1. amorphous SiO2 with 4.1 F per nm², N atom (bonded to 2 C and Hf; N-C 1.44 to 1.46 Å, N-Hf 2.03 Å) of intact adsorbed HfCp(NMe2)3, coverage 0.69 per nm²: PBEsol ΔSCF on r2SCAN+rVV10 geometries (remark: not checked against measurements; one small patch, and a learned potential made the glass; the surface is metastable, as it has a lower form) core-level N 1s binding-energy shift relative to N bonded to 2 C and Hf in gaseous HfCp(NMe2)3, a mean over 3 such atoms 0.69 eV
2. cubic Y₂O₃, nitrogen–germanium defect pair (N_O–Ge_Y), charge -2, on the Y site with 6 O at 2.28 Å, atom: N with 1 Ge at 1.86 Å and 3 Y at 2.28 to 2.36 Å, part of the defect: r2SCAN ΔSCF (remark: such values missed their lab check) N 1s BE shift referenced to the nitrogen-on-oxygen defect with charge -1 0.64 eV, initial-state contribution to the N 1s core-level shift relative to substitutional N on the O site in charge state -1 0.62 eV, core-hole screening contribution to the N 1s binding-energy shift with respect to substitutional N_O with charge -1 0.02 eV
3. wurtzite GaN in P63mc, Al on Ga's site next to Ge on Ga's site, charge +1, atom: N with 1 Ge at 1.89 Å, 1 Al at 1.94 Å and 2 Ga at 2.00 Å, 1.9 Å from the defect: HSE06 ΔSCF on r2SCAN geometries (remark: such values missed their lab check) change in nitrogen 1s binding energy from its perfect-crystal value 0.91 eV
4. slab of GaN with Si₃N₄-covered polar faces, N atom (bonded to 1 N at 1.52 Å, 2 Si at 1.90 to 1.92 Å and 1 Ga at 2.14 Å; 0.0 Å from the defect's centre; 1.4 Å into the amorphous Si3N4 from the interface at the Ga face (0001) of GaN) at an N dangling bond (backed by two Si and one Ga) (charge +1; 1.4 Å into the amorphous Si3N4 from the interface at the Ga face (0001) of GaN) in a stack: HSE06 ΔSCF (remark: atoms' shifts narrowly missed their lab check; one small model of the interface) N 1s chemical shift relative to the same atom in the absence of the defect 1.94 eV
5. monoclinic Ga₂O₃, sulfur–nitrogen defect pair (S_O–N_O), charge +3, on the O site with 3 Ga at 1.84 to 1.94 Å, atom: N with 1 S at 1.62 Å and 3 Ga at 1.95 to 2.26 Å, part of the defect: HSE06 ΔSCF on r2SCAN geometries (remark: such values missed their lab check) N 1s BE shift referenced to the nitrogen-on-oxygen defect with charge -1 3.50 eV
6. hydroxylated monoclinic HfO₂(001) surface (7.6 bridging OH/nm²), N atom (in C8H25N4Sn; bonded to 2 C and Sn, and to Hf of the surface) of reacted Sn(NMe2)4 (turned into C8H25N4Sn (with H from the slab, on Hf and O)), surface coverage 0.95 nm⁻²: HSE06 ΔSCF on r2SCAN+rVV10 geometries (remark: not checked against measurements; other products may be lower) N 1s core-level shift relative to N bonded to 2 C and Sn in gas-phase Sn(NMe2)4 -0.05 eV
7. H-covered Si(100)-p(2×1) with all dimers doubly occupied (one H per dimer Si), N atom (in C9H17N2Zr; bonded to 2 C and Zr; one of 2 alike) of the adsorbed product of the step Si-H* + ZrCp(NMe2)3 → Si-Zr(C5H5)(NMe2)2* + HNMe2, surface coverage 0.85 nm⁻²: HSE06 ΔSCF on r2SCAN+rVV10 geometries (remark: not checked against measurements; the product may have lower forms) N 1s chemical shift relative to N bonded to 2 C and Zr in gaseous cyclopentadienyltris(dimethylamido)zirconium, averaged over 3 such atoms -0.07 eV
8. clean Pd(111), N atom (bonded to 2 C, and to Pd of the surface) of intact adsorbed pyridine, surface coverage 0.95 nm⁻²: r2SCAN ΔSCF on r2SCAN+rVV10 geometries (remark: not checked against measurements) core-level N 1s binding-energy shift (relative to N bonded to 2 C in gaseous pyridine, after adding the adsorbate-free surface's work function) -1.44 eV, initial-state part of the N 1s shift (relative to N bonded to 2 C in gaseous pyridine, after adding the adsorbate-free surface's work function) 1.92 eV, final-state (screening) part of the N 1s shift (relative to N bonded to 2 C in gaseous pyridine, after adding the adsorbate-free surface's work function) -3.36 eV
9. pristine InP(110), N atom (bonded to 2 C, and to In of the surface) of intact adsorbed pyridine, surface coverage 0.68 nm⁻²: r2SCAN ΔSCF on r2SCAN+rVV10 geometries (remark: not checked against measurements; less sure, as electrons probably drifted into a level that the hole pulls down) core-level binding-energy shift of N 1s with respect to N bonded to 2 C in pyridine vapor 0.10 eV, final-state (screening) part of the N 1s shift (relative to N bonded to 2 C in gaseous pyridine) -2.23 eV
10. hydroxylated (0001) slab of hexagonal La₂O₃ (OH coverage: 10.0 nm⁻²), N atom (in C7H11NZr; bonded to 2 C and Zr; accepting an H bond from O) of the adsorbed product of the step O-H* + O-Zr(C5H5)(NMe2)2* → (O)2Zr(C5H5)(NMe2)* + HNMe2 (earlier: ZrCp(NMe2)3 binds at O-H and loses NMe2 as HNMe2), surface coverage 0.83 nm⁻²: PBEsol ΔSCF on r2SCAN+rVV10 geometries (remark: not checked against measurements; one of several forms of this termination; the surface is metastable, as it has a lower form; the product may have lower forms; a little less sure, as it converged slowly) N 1s chemical shift relative to N bonded to 2 C and Zr in gaseous cyclopentadienyltris(dimethylamido)zirconium, averaged over 3 such atoms -1.86 eV
11. slab of Al₀.₂₅Ga₀.₇₅N with Si₃N₄-covered polar faces, N atom (bonded to 1 H at 1.02 Å, 1 Si at 1.71 Å and 1 Ga at 1.89 Å; 3.9 Å from the defect's centre; 1.2 Å into the amorphous Si3N4 from the interface at the metal face (0001) of Al0.25Ga0.75N) at interstitial H (charge -1; 0.9 Å into the amorphous Si3N4 from the interface at the metal face (0001) of Al0.25Ga0.75N) in a stack: PBEsol ΔSCF on HSE06 geometries (remark: atoms' shifts narrowly missed their lab check; one small model of the interface; a bond of the stack has broken) N 1s chemical shift relative to the same atom in the absence of the defect -2.71 eV, initial-state term of ΔEB(N 1s) relative to the same atom in the defect-free model -2.98 eV, final-state component of the N 1s CLS vs. the same atom in the defect-free cell 0.27 eV
12. Ge(100)-(2×1), with one H on each dimer atom, N atom (in C6H18N3Zr; bonded to 2 C and Zr; one of 3 alike) of the adsorbed product of the step Ge-H* + Zr(NMe2)4 → Ge-Zr(NMe2)3* + HNMe2, coverage 0.78 per nm²: HSE06 ΔSCF on r2SCAN+rVV10 geometries (remark: not checked against measurements; the product may have lower forms) nitrogen 1s binding energy minus that of nitrogen bonded to 2 carbon atoms and one zirconium atom in gaseous Zr(NMe2)4 0.05 eV
13. slab of GaN with SiO₂-covered polar faces, N atom (bonded to 1 Si at 1.77 Å and 3 Ga at 1.93 to 2.00 Å; bonded to the added Si; 1.6 Å into the GaN from the interface at the Ga face (0001) of GaN) at a Ga dangling bond (backed by three N) with Si in place of the Ga (charge +1; spin moment 1 μB; 0.9 Å into the GaN from the interface at the Ga face (0001) of GaN) in a stack: PBEsol ΔSCF on HSE06 geometries (remark: atoms' shifts narrowly missed their lab check; one small model of the interface; the mean of any spin-split line) N 1s chemical shift relative to the same atom in the absence of the defect 1.06 eV
14. amorphous Al₂O₃ film with TaN(001) top and bottom electrodes and 4.8 × 10¹⁴ cm⁻² of extra oxygen, N atom (bonded to 6 Ta at 2.19 to 2.29 Å; 3.1 Å from the defect's centre; 2.3 Å into the electrode from the electrode's outer plane) at an N vacancy (in the electrode's outer plane) in a stack: r2SCAN ΔSCF (remark: atoms' shifts narrowly missed their lab check; one small model of the interface; the stack has a lower, rebuilt form) N 1s chemical shift relative to the same atom in the absence of the defect -0.37 eV
15. clean (0001) surface of β-Si₃N₄, N atom (bonded to 2 C and Si, and to Si of the surface; one of 2 alike) of intact adsorbed SiMe2(NMe2)2, surface coverage 0.67 nm⁻²: r2SCAN ΔSCF on r2SCAN+rVV10 geometries (remark: not checked against measurements; the surface is metastable, as it has a lower form; at best metastable, as a reacted form is lower) N 1s binding energy shift relative to N bonded to 2 C and one Si in gas-phase SiMe2(NMe2)2 2.10 eV, ΔBE_initial(N 1s) vs. N bonded to 2 C and Si in SiMe2(NMe2)2(g) 3.66 eV, N 1s ΔEB, final-state part (ref. N bonded to 2 C and 1 Si in SiMe2(NMe2)2 gas) -1.56 eV
16. hydroxylated monoclinic ZrO₂(-111) surface (4.5 bridging OH/nm²), N atom (bonded to 2 C and Zr, and to Zr of the surface; one of 2 alike) of intact adsorbed Zr(NMe2)4, surface coverage 0.75 nm⁻²: HSE06 ΔSCF on r2SCAN+rVV10 geometries (remark: not checked against measurements; a bond of the surface opens) nitrogen 1s binding energy minus that of nitrogen bonded to 2 carbon atoms and one zirconium atom in gaseous Zr(NMe2)4 -0.40 eV
17. pseudomorphic Al0.25Ga0.75N on GaN(0001), N atom (bonded to 1 Al at 1.90 Å and 3 Ga at 1.94 to 1.98 Å; 3.2 Å from the defect's centre; 1.0 Å into the Al0.25Ga0.75N from the interface at the Ga face (0001) of GaN) at an N vacancy (charge +1; 1.0 Å into the Al0.25Ga0.75N from the interface at the Ga face (0001) of GaN) in a stack: r2SCAN ΔSCF on HSE06 geometries (remark: atoms' shifts narrowly missed their lab check; one small model of the interface; the alloy is an ordered stand-in; includes this model's interface dipole) ΔBE(N 1s) vs. the interior average of defect-free GaN 0.40 eV
18. clean W(110), N atom (bonded to 2 C and Ti, and to W of the surface; one of 3 alike) of intact adsorbed Ti(NMe2)4, surface coverage 0.88 nm⁻²: RPBE ΔSCF on r2SCAN+rVV10 geometries (remark: not checked against measurements; at best metastable, as a reacted form is lower) N 1s binding energy shift with respect to N bound to 2 C and one Ti in gas-phase TDMAT (work function of the adsorbate-free surface added) 0.58 eV
19. zinc-blende ZnS(110) surface with one H₂S for every top-layer Zn, a third of them dissociated into SH and H, N atom (in C5H16NSi, which has no bond to the surface; bonded to H, 2 C and Si; donating an H bond to S) of reacted SiMe3(NMe2) (turned into C5H16NSi (with H from the slab, with no bond to the surface)), surface coverage 0.82 nm⁻²: PBEsol ΔSCF on r2SCAN+rVV10 geometries (remark: not checked against measurements; the surface is metastable, as it has a lower form; other products may be lower) shift in nitrogen 1s binding energy from its value for N bonded to 2 C and one Si in N,N-dimethyltrimethylsilylamine vapour 2.43 eV
20. TiN(111)/Hf₀.₅Zr₀.₅O₂ (orthorhombic)/TiN(111) + 5.6 O/nm², N atom (bonded to 6 Ti at 2.05 to 2.11 Å; 3.0 Å from the defect's centre; 1.1 Å into the electrode from the electrode's outer plane that the polarization points towards) at F on N's site (1.0 Å into the electrode from the electrode's outer plane that the polarization points towards) in a stack: r2SCAN ΔSCF (remark: atoms' shifts narrowly missed their lab check; one small model of the interface; the oxide has a head-to-head domain wall) N 1s chemical shift relative to the same atom in the absence of the defect 0.24 eV
21. Al₂O₃/GaN(0001) interface, N atom (bonded to 3 Ga at 1.84 to 1.85 Å; 2.1 Å from the defect's centre; 6.1 Å into the GaN from the interface at the N face (000-1) of GaN) at a Ga vacancy (charge -3; 6.1 Å into the GaN from the interface at the Ga face (0001) of GaN) in a stack: HSE06 ΔSCF (remark: atoms' shifts narrowly missed their lab check; one small model of the interface; the glass has partly ordered) ΔBE(N 1s) vs. the interior average of defect-free GaN -2.44 eV
22. Ru(0001), with a full layer of H in fcc hollows, N atom (in C8H22N2Si; bonded to H, C and Si) of reacted SiH2(NHtBu)2 (turned into C8H23N2Si (with H from the slab, on Ru)), coverage 0.63 per nm²: RPBE ΔSCF on r2SCAN+rVV10 geometries (remark: not checked against measurements; other products may be lower) core-level N 1s binding-energy shift (relative to N bonded to H, C and Si in gaseous SiH2(NHtBu)2, after adding the adsorbate-free surface's work function) -0.15 eV